Computed values

Q: What does DFT-r2SCAN give for the (105) surface of Hf4Os5Al (P4/mmm)?
A: The surface formation energy is 2.8 J/m2.

Task: estimate the r2SCAN+rVV10 result for the (013) TaI2Cl2 surface (Immm).
Answer: surface formation energy 0.2 J/m2

Task: estimate the DFT-r2SCAN result for the (100) surface of Nd3NTe3 (Pnma).
Answer: surface formation energy 0.2 J/m2

Q: What does DFT-r2SCAN give for the (21-30) wurtzite ZnS surface?
A: The surface formation energy is 0.5 J/m2.

Task: estimate the DFT-r2SCAN result for the (010) Y2GaAs surface (Cmcm).
Answer: surface formation energy 0.8 J/m2

Task: estimate the r2SCAN+rVV10 result for the (101) KNd(CO3)2 surface (Pmn2_1).
Answer: surface formation energy 0.6 J/m2

Task: estimate the DFT-r2SCAN result for the (100) surface of Li2GeS3 (Cmc21).
Answer: surface formation energy 0.3 J/m2

Task: estimate the DFT-r2SCAN result for the (10-13) Ta2MnFe3 surface (P6_3/mmc).
Answer: surface formation energy 2.8 J/m2

Task: estimate the r2SCAN+U result for the (112) CuCdVO4 surface (Cmcm).
Answer: surface formation energy 0.7 J/m2

Task: estimate the r2SCAN+rVV10 result for the (211) Ga4SnAs2Se surface (I-42m).
Answer: surface formation energy 0.8 J/m2

Task: estimate the DFT-r2SCAN result for the (02-21) Fe3GaAl surface (R-3m) (remark: perhaps lowered by a distortion).
Answer: surface formation energy 1.8 J/m2

Task: estimate the r2SCAN+rVV10 result for the (120) Mg5Te4S surface (I-4).
Answer: surface formation energy 0.5 J/m2